Computed values

We ran r2SCAN+rVV10 on a freestanding Hf0.5Zr0.5O2 membrane with (001) faces and 6 cation layers, derived from the polar oIII polymorph (Pca2_1) (polar axis ∥ c, alternating Hf/Zr planes, 1 H2O added per face per 26 Å², +/− faces from as-cut P) (remark: not checked against measurements; the film left that phase as it relaxed, and what it became depends on the search) and found that its excess in-plane normal force per unit width per face perpendicular to the 5.04 Å cell edge (positive in tension) is 3.11 N/m and its absolute in-plane excess shear stress per surface parallel to the 5.04 Å cell edge is 0.90 N/m.